First-principles data

Calculations on Hf2TaMoC4 [I4/mmm] with r2SCAN yield a near-Fermi-level density of states (DOS, window half-width ≈ 0.2 eV) of 0.292 states/eV per atom.
With r2SCAN, we obtain for BaCo2SbAs [I4mm, no. 107] a near-Fermi-level density of states (DOS, window half-width ≈ 0.2 eV) of 0.887 states/eV per atom.
Calculations on Ta2Hf2GeSi [P4mm, no. 99] with r²SCAN+SOC yield a near-Fermi-level density of states (DOS, window half-width ≈ 0.2 eV) of 0.551 states/eV per atom.
With r²SCAN+SOC, we obtain for LaRh2Cu4 [I4/mmm, no. 139] a near-Fermi-level density of states (DOS, window half-width ≈ 0.2 eV) of 0.852 states/eV per atom.
With r2SCAN, we obtain for Ru3Sb2 [P-3m1] a near-Fermi-level density of states (DOS, window half-width ≈ 0.2 eV) of 0.697 states/eV per atom.
Calculations on TiTa3 [P4/mmm, no. 123] with HSE06 yield a near-Fermi-level density of states (DOS, window half-width ≈ 0.2 eV) of 1.279 states/eV per atom and an average Fermi velocity of 4.816 10⁵ m/s.
Calculations on ordered Ba0.5Sr0.5 [Cmmm, no. 65] with r2SCAN yield a near-Fermi-level density of states (DOS, window half-width ≈ 0.2 eV) of 1.142 states/eV per atom, an average Fermi velocity of 3.179 10⁵ m/s, a ħω_p (directional average) of 2.522 eV and an orientation-averaged ρλ product of 30.85 10⁻¹⁶ Ω m².
With HSE06, we obtain for TaWRu4Ag2 [C2/m, no. 12] (on the lattice of TaWRu4Ir2) a near-Fermi-level density of states (DOS, window half-width ≈ 0.2 eV) of 0.460 states/eV per atom.